Calculated properties

Compound & Symmetry & Method & Formation energy [eV per atom] & expt. \\
\hline
orthorhombic AlZnIr & Fdd2, #43 & r²SCAN & -0.63 & - \\
orthorhombic rhodium monoarsenide (RhAs) & Pnma, #62 & r²SCAN+rVV10 & -0.54 & - \\
orthorhombic MnHfP & Pnma, #62 & r²SCAN & -1.04 & - \\
monoclinic Fe2Rb3S4 & P21/m, #11 & r²SCAN & -1.08 & - \\
orthorhombic Ir16Mn10P3 & Cmmm, #65 & r²SCAN & -0.33 & - \\
Sc3BeC & Pm-3m & r²SCAN & -0.29 & - \\
cubic Al3Ir3Ge4 & Im-3m, #229 & GGA-PBE & -0.48 & - \\
VCl2 & Pnnm & r²SCAN+U+rVV10 & -1.59 & VCl2 (P-3m1): formation enthalpy = -452 kJ/mol (298 K) \\